Calculated properties

Formula & Symmetry & Method & Result \\
\hline
C8H10Cl6Mo2O5S & P-1 & r²SCAN+rVV10 & occupation n_4d per Mo atom 4.0; centroid of the occupied Mo 4d PDOS (E$_{VBM}$ = 0) -4.18 eV; occupation n_1s per H atom 0.7; centroid of the occupied H 1s PDOS (E$_{VBM}$ = 0) -4.99 eV; occupation n_2p per C atom 2.9; centroid of the occupied C 2p PDOS (E$_{VBM}$ = 0) -4.37 eV \\
Eu$_{2}$CrO$_{3}$ & Immm, #71 & r²SCAN+U & occupation n_2p per O atom 4.9; DOS-weighted average of E − E$_{F}$ over occupied O 2p states -5.09 eV \\